Calculated properties

cubic perovskite BaZrO₃, on the lattice of PbZrO3 | PBEsol | average nearest-neighbor distance ⟨d_NN⟩ 2.243 angstrom | average distance from the Ba site to its 12 nearest neighbors 2.930 angstrom
ZrMo₃Fe₃Si₆ (space group Cmm2, no. 35) | PET-OMat-S (machine-learned potential) (remark: not the ground state) | bulk modulus 172 GPa